Calculated properties

[PBEsol] Ti2CN (space group P-1), neutral C vacancy, 32-atom cell: average outward displacement of the defect's nearest neighbors = 0.100 Å, displacement d_max of the most displaced host atom = 0.118 Å
[rVV10] monoclinic ordered Sn0.2Ge0.8Se0.2Te0.8 (space group No. 8), Se_Te^{0} (site 2 of 4), periodic cell with 30 atoms: average outward displacement of the defect's nearest neighbors = -0.138 Å, displacement d_max of the most displaced host atom = 0.141 Å
[PBE+D3(BJ)] orthorhombic ordered GaSe0.25S0.75 (space group No. 44), S_Se^{0}, periodic cell with 32 atoms: average outward displacement of the defect's nearest neighbors = -0.031 Å, displacement d_max of the most displaced host atom = 0.032 Å
[PBEsol] cubic ordered Si0.5Sn0.5 (space group No. 216), Si_Sn^{0}, periodic cell with 32 atoms: average outward displacement of the defect's nearest neighbors = -0.187 Å, displacement d_max of the most displaced host atom = 0.187 Å
[PBE+D3(BJ)] WSeS (space group P-3m1), neutral W vacancy (next to 6 S), 36-atom cell: average outward displacement of the defect's nearest neighbors = 0.017 Å, displacement d_max of the most displaced host atom = 0.310 Å
[PBEsol] tetragonal ordered Ba0.5Sr0.5Hf0.5Zr0.5O3 (space group No. 123), V_Sr^{0} (site 1 of 2), periodic cell with 40 atoms: average outward displacement of the defect's nearest neighbors = 0.105 Å, displacement d_max of the most displaced host atom = 0.171 Å
[PBE] HfMoC (space group P3m1), neutral Mo vacancy, 27-atom cell: average outward displacement of the defect's nearest neighbors = 0.074 Å, displacement d_max of the most displaced host atom = 0.087 Å
[r2SCAN] trigonal Mn2Na14O9 (space group No. 147), V_Na^{0} (site 1 of 3), periodic cell with 25 atoms: average outward displacement of the defect's nearest neighbors = 0.198 Å, displacement d_max of the most displaced host atom = 0.242 Å
[r2SCAN] AuSn4 (space group C2/c), neutral Au vacancy, 30-atom cell: average outward displacement of the defect's nearest neighbors = -0.179 Å, displacement d_max of the most displaced host atom = 0.272 Å
[r2SCAN] hexagonal MoN2Zr (space group No. 187), V_Mo^{0}, periodic cell with 32 atoms: average outward displacement of the defect's nearest neighbors = 0.225 Å, displacement d_max of the most displaced host atom = 0.389 Å
[PBE] monoclinic ordered Li2Ge0.5Si0.5S3 (space group No. 8), V_Li^{0} (site 1 of 2), periodic cell with 36 atoms: average outward displacement of the defect's nearest neighbors = -0.056 Å, displacement d_max of the most displaced host atom = 0.169 Å
[PBE] LaYAl2O6 (space group R32), neutral Al vacancy, 40-atom cell: average outward displacement of the defect's nearest neighbors = 0.144 Å, displacement d_max of the most displaced host atom = 0.608 Å
[PBEsol] trigonal ordered In0.25Ga0.25Al0.5P (space group No. 156), P_In^{0}, periodic cell with 32 atoms: average outward displacement of the defect's nearest neighbors = -0.083 Å, displacement d_max of the most displaced host atom = 0.140 Å
[PBEsol] hexagonal BiFe6Ga (space group No. 187), V_Fe^{0} (site 1 of 2), periodic cell with 24 atoms: average outward displacement of the defect's nearest neighbors = 0.004 Å, displacement d_max of the most displaced host atom = 0.204 Å
[PBEsol] rhombohedral ordered Sn0.3Ge0.4Si0.3 (space group No. 160), Sn_Si^{0} (next to 4 Sn), periodic cell with 30 atoms: average outward displacement of the defect's nearest neighbors = 0.163 Å, displacement d_max of the most displaced host atom = 0.167 Å
[PBEsol] monoclinic Bi2O8WZr (space group No. 5), W_Bi^{0} (site 2 of 2), periodic cell with 24 atoms: average outward displacement of the defect's nearest neighbors = -0.255 Å, displacement d_max of the most displaced host atom = 0.512 Å